Calculated properties

[TASK] C interstitial near the SiO₂/4H-SiC(1-100) interface, 2.4 Å deep in the 4H-SiC at interface 1, +2 charge state bonded to 1 C + 2 Si, -2 charge state bonded to 1 C + 3 Si (remark: one site in one model; the defect moves or rebonds away from this site; its depth differs with its charge; the same calculation in HSE06 missed its lab check): transition level above valence band of 4H-SiC (+1/0) = 1.23 eV, transition level above valence band of 4H-SiC (0/-1) = 2.10 eV